Na$_{2}$SeO$_{4}$ (space group Fddd, orthorhombic) | r2SCAN meta-GGA | formation energy -1.49 eV/atom; vs lab value: formation enthalpy -1069 kJ/mol, or -1.5828 eV/atom (298 K)
alpha-Si$_{3}$N$_{4}$ | PBE+D3(BJ) (remark: doubtful: it includes the strain energy of another functional's geometry) | formation energy -1.21 eV/atom; vs lab value: formation enthalpy -828.9 kJ/mol, or -1.227 eV/atom (α)